First-principles data

formula  space group  case  theory  remark  result
Ba3Sr5Ca2Zn2  Imm2  -  r2SCAN+SOC  -  electronic density of states near the Fermi level (within about 0.4 eV) 1.110 states/eV per atom; mixing enthalpy with respect to P4/mmm Ba₄CaZn and P4/mmm Sr₄CaZn -3.639 meV per atom
Ni₆CuGe  P6̄m2  substitutional Fe on the Ni site (Fe_{Ni}) (site 1 of 2), 1 in 18  SevenNet-l3i5 (machine-learned potential)  -  substitution energy 0.24 eV
RuZnSn₄  I4/mcm  neutral Sn on the Zn site (Sn_{Zn}), 24-atom cell  r2SCAN  -  electronic density of states near the Fermi level (within about 0.4 eV) 0.376 states/eV per atom
(0 1 0)-oriented VCoGe surface  Pnma  5.5 Å film  r2SCAN  doubtful  γ_surf 2.13 J/m^2
La₂Ir₃PdAl₄  P4̄m2  substitutional Au on the Pd site (Au_{Pd}), 1 in 4  HSE06  -  electronic density of states near the Fermi level (within about 0.4 eV) 0.510 states/eV per atom
4Hb-TaS2  P63/mmc  Au substituting for Ta (site 1 of 2), 1 in 12  rVV10  -  substitution energy 4.34 eV
SrLa₅In₆  Immm  -  r2SCAN+SOC  -  electronic density of states near the Fermi level (within about 0.4 eV) 0.641 states/eV per atom
Cd₅SeTe₄  I4̄m2  neutral Se on the Te site (Se_{Te}) (site 2 of 2), 30-atom cell, from the pure elements  AM05  doubtful: it includes the strain energy of another functional's geometry  formation energy E_f -0.25 eV
B1 aluminium phosphide  -  -  LDA  -  V/N 15.7 Å3/atom
In₃Al₂NP₄  Cm  neutral In-site vacancy (V_{In}) (next to 4 P), 30-atom cell, from the pure elements  PET-OMat-S (machine-learned potential)  -  formation energy E_f 3.57 eV
GaAl₄N₅  Cm  neutral F at an interstitial site (Fᵢ), 50-atom cell  r2SCAN  -  calculated largest energy gap near the Fermi level 3.864 eV; calculated HOMO-LUMO energy gap ΔEHL 0.000 eV
(1 0 0)-oriented BaI₄ surface  P1̄  17.2 Å film  r2SCAN+D3(BJ)-ATM  doubtful: it includes the strain energy of another functional's geometry  γ_surf 0.21 J/m^2
GaFeN2  P-4m2  -  rSCAN  doubtful: a missing or small moment may come from starting with too little spin, or none  electronic density of states near the Fermi level (within about 0.4 eV) 0.479 states/eV per atom
zinc tungsten oxide (ZnWO₄)  P2₁/c  (0 0 1)-oriented surface, 7.7 Å film  HISS  -  EA 4.63 eV
Ag₂CuSbTe₄  I4̄2m  -  PBEsol  -  B0 51 GPa
TiCuAl₂  P1  neutral Cu-site vacancy (V_{Cu}), 36-atom cell, from the pure elements  rev-vdW-DF2  doubtful: it includes the strain energy of another functional's geometry  formation energy E_f 1.24 eV
(0 1 0)-oriented Ca₂PtP surface  Amm2  8.6 Å film  MS-B86bl  doubtful: it includes the strain energy of another functional's geometry  γ_surf 0.81 J/m^2
h-boron nitride  P6₃/mmc  ultrathin sheet, 3 layers  LDA  -  ionization potential (IP) 6.12 eV
MgTiCuIn  -  film, in (110) orientation,, about 11 Å thick, with Ga for the outermost In  r2SCAN  -  electronic density of states near the Fermi level (within about 0.2 eV) 0.490 states/eV per atom; spin polarization near EF 11.35 %; highest spin magnetic moment among all atomic sites 0.890 Bohr magnetons
YFe₄Ge₂  -  film, in (100) orientation,, about 7 Å thick  HSE06  -  calculated Eg 0.00 eV
CaRhN  P42/mmc  Mn substituting for Rh, 1 in 8  r2SCAN  -  electronic density of states near the Fermi level (within about 0.4 eV) 0.350 states/eV per atom; spin polarization near EF 1.17 %; total spin magnetic moment of the cell 2.762 Bohr magnetons; highest spin magnetic moment among all atomic sites 3.206 Bohr magnetons
wolframite indium orthotantalate  -  substitutional Ca on the In site (Ca_{In}), 1 in 4  LDA  doubtful: it includes the strain energy of another functional's geometry  substitution energy -1.28 eV
VMo7  P4/mmm  -  PBEsol  -  electronic density of states near the Fermi level (within about 0.4 eV) 0.566 states/eV per atom
TaNi  P4/nmm  -  PBEsol  -  electronic density of states near the Fermi level (within about 0.4 eV) 0.550 states/eV per atom
GeSiC₃  Cm  neutral C-site vacancy (V_{C}) (site 3 of 6), 30-atom cell  r2SCAN  -  mean outward relaxation of the nearest neighbours around the defect 0.227 Å; displacement d_max of the most displaced host atom 1.650 Å
Ca3Hf2ZrAs6  C2/m  neutral Hf vacancy, 36-atom cell, from the pure elements  SevenNet-0 (machine-learned potential)  -  formation energy E_f 4.02 eV
Al₆N₃P₂As  Pm  -  HSE06  -  calculated largest energy gap near the Fermi level 0.390 eV; calculated HOMO-LUMO energy gap ΔEHL 0.390 eV
(0 1 0)-oriented Sc₆Cu₅Zn surface  Cmmm  20.5 Å film  SG4  -  WF 3.50 eV
Y2HfP3  P-3m1  neutral He interstitial, 24-atom cell, from the pure elements  r2SCAN+SOC  doubtful: it includes the strain energy of another functional's geometry  formation energy E_f 2.25 eV
Ba₃SrAu₄  Im3̄m  neutral Sr on the Ba site (Sr_{Ba}), 32-atom cell, from the pure elements  OFR2  doubtful: it includes the strain energy of another functional's geometry  formation energy E_f 0.13 eV
Sc3InN4  Pmmn  (010) surface, 11.3 Å film  r2SCAN+D3(BJ)-ATM+SOC  -  ionization potential (IP) 3.94 eV
(1 0 1)-oriented MoRu₃Al₂ surface  P4/mmm  8.5 Å film  r2SCAN  -  WF 4.22 eV